First-principles data

Bi2Pt3S2 (I2_13) was studied in PBE, where its average DOS within approximately ±0.4 eV of the Fermi level equals 0.245 states/eV per atom.
CLi2Se3 (P6_3/mcm) was studied in WC, where its average DOS within approximately ±0.4 eV of the Fermi level equals 0.171 states/eV per atom.
Within optB88-vdW, Bi substituting for Te (site 2 of 3) in Pt4Te7S (P3) (1 in 21) is found to have an average DOS within approximately ±0.4 eV of the Fermi level of 0.352 states/eV per atom.
Within AM05, BiO3Ru (R3c) (remark: doubtful) is found to have an average DOS within approximately ±0.4 eV of the Fermi level of 0.628 states/eV per atom.
Ge2O8SiW (Cmm2) was studied in PBEsol, where its average DOS within approximately ±0.4 eV of the Fermi level equals 0.235 states/eV per atom.
A neutral vacancy on the Be sublattice (V_Be) (12-fold site) in Be12Ta (C2/m) (cell size N_atoms = 26) was studied in revPBE, where its average DOS within approximately ±0.4 eV of the Fermi level equals 0.186 states/eV per atom.
Au4In6Rb (P-6m2) was studied in optB88-vdW (remark: doubtful), where its average DOS within approximately ±0.4 eV of the Fermi level equals 0.321 states/eV per atom.
Within r2SCAN, Mn3Co3AsSbP (P-6) is found to have an average DOS within approximately ±0.4 eV of the Fermi level of 0.528 states/eV per atom, a DOS spin polarization near EF of -6.22 % and a largest local spin magnetic moment μ_spin of 3.436 Bohr magnetons.
Within PBEsol, a neutral vacancy on the Cs sublattice (V_Cs) in Cs2CuF6 (Fm-3m) (cell size N_atoms = 36) (remark: doubtful) is found to have an average DOS within approximately ±0.4 eV of the Fermi level of 0.355 states/eV per atom and a DOS spin polarization near EF of 68.91 %.
A Hf atom occupying a Ti lattice site (Hf_Ti) in C54 Si2Ti (sublattice concentration 1/12) was studied in PBE, where its average DOS within approximately ±0.4 eV of the Fermi level equals 0.364 states/eV per atom.
Within r2SCAN, C15 HfV2 (Fd-3m) (remark: doubtful) is found to have an average DOS within approximately ±0.4 eV of the Fermi level of 1.907 states/eV per atom.
Within vdW-DF, a Bi atom occupying a Sn lattice site (Bi_Sn) (next to 2 Au and 4 Cu) in AuCu3Sn4 (P2/m) (sublattice concentration 1/16) is found to have an average DOS within approximately ±0.4 eV of the Fermi level of 0.364 states/eV per atom.
A neutral vacancy on the Ge sublattice (V_Ge) (site 3 of 7) in CGe7 (P3m1) (cell size N_atoms = 32) was studied in GFN1-xTB (tight binding), where its average DOS within approximately ±0.4 eV of the Fermi level equals 0.275 states/eV per atom.
Within PBEsol, a Zr atom occupying an Y lattice site (Zr_Y) in C15 Ir2Y (Fd-3m) (sublattice concentration 1/8) is found to have an average DOS within approximately ±0.4 eV of the Fermi level of 0.745 states/eV per atom.
W substituting for Nb in Ta2NbC3 (C2/m) (1 in 5) was studied in PW91, where its average DOS within approximately ±0.4 eV of the Fermi level equals 0.345 states/eV per atom.
O6PbRu2Sr (I-42m) was studied in RPBE, where its average DOS within approximately ±0.4 eV of the Fermi level equals 0.573 states/eV per atom, its DOS spin polarization near EF equals -22.65 % and its largest local spin magnetic moment μ_spin equals 1.003 Bohr magnetons.